Calculated properties

crystal & space group & system & method & remark & result \\
\hline
monoclinic HfO2 & P21/c & Lu on Hf's site next to Sc on Hf's site, charge -1, spin 1/2, about C1 symmetry, nucleus: O with 3 Hf at 2.04 to 2.19 Å, 2.71 Å from the atom with the most spin & r2SCAN on HSE06 geometries & this charge is never the stable one; in a test radical the isotropic part was over 25% off the all-electron value & isotropic ¹⁷O hyperfine coupling a -13.5 MHz; axial ¹⁷O hyperfine coupling b (A∥ = a + 2b) -11.0 MHz \\
corundum (alumina) & - & (Ge_Al–C_Al) defect complex, charge -1, spin 1/2, about C3 symmetry, nucleus: O with 3 Al at 1.84 to 1.93 Å and 1 Ge at 1.89 Å, 1.89 Å from the atom with the most spin, mean of 3 alike & r2SCAN on HSE06 geometries & this charge is never the stable one; in a test radical the isotropic part was over 25% off the all-electron value & isotropic ¹⁷O hyperfine coupling a -83.1 MHz; axial ¹⁷O hyperfine coupling b (A∥ = a + 2b) -17.1 MHz \\
monoclinic zirconia & - & (Si_Zr–C_O) defect complex, charge -1, spin 1/2, on the O site with 4 Zr at a mean 2.21 Å, about C1 symmetry, nucleus: O with 3 Zr at 2.07 to 2.13 Å, 2.58 Å from the atom with the most spin & HSE06 & this charge is never the stable one & isotropic ¹⁷O hyperfine coupling a -27.2 MHz; axial ¹⁷O hyperfine coupling b (A∥ = a + 2b) -11.5 MHz; quadrupole coupling eQVzz/h of ¹⁷O 1.51 MHz; field-gradient asymmetry η 0.54; net spin on the atom (in its Voronoi cell) 0.072 electrons; net s spin on the atom (in its PAW sphere) 0.003 electrons \\